Calculated properties

Q: What does r2SCAN+rVV10 give for ZrO2:Gd (Pca2₁, 12.5% cation-site substitution, 3.12% of O sites vacant for charge balance) (lattice-matched to the polar phase's (001) plane under -2% biaxial strain, own minimum-energy orientation, cation disorder from a single Zr28Gd4O62 SQS)?
A: The mean Bader charge of Gd is 2.21 e, the mean Bader charge of Zr is 2.67 e and the mean Bader charge of O is -1.35 e.